Simulation summary

[LAK on r2SCAN geometries] amorphous InGaZnO4, O atom (bonded to 3 In and 1 Zn at 2.08 to 2.21 Å), defect-free, quenched sample 5 (remark: such values missed their lab check; a learned potential made the glass): oxygen-17 quadrupolar coupling C_Q = 3.07 MHz